hexagonal Ti2TaB6 [P6/mmm]; r2SCAN meta-GGA; density 7.23 g/cm³; energy above competing phases -11 meV/atom; cohesive energy 7.06 eV/atom; states at Fermi level 0.22 per eV per atom